compound  symmetry  system  method  remark  result
gallium phosphide  P-6m2  -  r²SCAN  -  electronic DOS in a window of about ±0.2 eV centered on the Fermi energy 0.379 states/eV per atom; average Fermi velocity 10.97 10⁵ m/s; energy relative to zinc blende 671.1 meV per atom
HfZrCoP  P2_1/m  uniaxial strain ∥ [100]: -1.5%  PBE  -  electronic DOS in a window of about ±0.2 eV centered on the Fermi energy 0.817 states/eV per atom; strain energy E_s 2.749 meV per atom; uniaxial stress σ (positive in tension) -3.385 GPa
Nb3Sb  Pm-3n  biaxially strained by -3.6% in the (001) plane  r²SCAN  doubtful  electronic DOS in a window of about ±0.2 eV centered on the Fermi energy 0.436 states/eV per atom
TaSnS2  P63/mmc  -  revTPSS  -  electronic DOS in a window of about ±0.2 eV centered on the Fermi energy 0.283 states/eV per atom
FeCoPtNi  Pmmm  +2% strain along [010], no Poisson relaxation  PBE  -  electronic DOS in a window of about ±0.2 eV centered on the Fermi energy 0.689 states/eV per atom; spin polarisation near the Fermi level -44.43 %; maximum atom-resolved spin moment 2.915 Bohr magnetons
GdCo2Ge2  I4/mmm  -  r²SCAN  -  electronic DOS in a window of about ±0.2 eV centered on the Fermi energy 0.544 states/eV per atom; maximum atom-resolved spin moment 6.822 Bohr magnetons
TiTaAl6  Cmmm  biaxially strained by -3% in the (001) plane  LAK  -  electronic DOS in a window of about ±0.2 eV centered on the Fermi energy 0.267 states/eV per atom
CoCu2Al6  P-3m1  -  rVV10  -  electronic DOS in a window of about ±0.2 eV centered on the Fermi energy 0.388 states/eV per atom